Calculated properties

Task: estimate the rev-vdW-DF2 result for the band of the umbrella of CH3 bonded to N (mixed with the antisymmetric deformation of CH3 bonded to N; 6 modes per cell) at the reacting site after the step La-O-H* + Hf(NMe2)4 → La-O-Hf(NMe2)3* + HNMe2 (earlier: LaCp3 binds at O-H and loses Cp as CpH, then H2O replaces the grafted group's Cp with OH, releasing CpH (twice)) on hydroxylated (101) face of α-cristobalite SiO₂ with 4.9 OH nm⁻² present as single silanols (computational cell 1.6 nm² in area) (remark: not checked against measurements; other bonds also changed, which the equation doesn't show; the product may have lower forms).
Answer: IIR per cell (E ⊥ surface) 1.7 km/mol

Task: estimate the PBEsol result for the band of the symmetric N-H stretch of NH2 bonded to Hf (the lower in wavenumber of 2 such; one mode per cell) at the reacting site after the step N-HfCl2(NH2)* + NH3 → N-HfCl(NH2)2* + HCl (earlier: HfCl4 binds at N-H and loses Cl as HCl, then NH3 replaces the grafted group's Cl with NH2, releasing HCl) on β-Si₃N₄(0001) functionalized with NH₂ at 6.0/nm² and NH at 6.0/nm² (computational cell 1.5 nm² in area) (remark: not checked against measurements; the product may have lower forms; rough, from few k-points).
Answer: IR intensity per cell summed over both in-plane directions 0.9 km/mol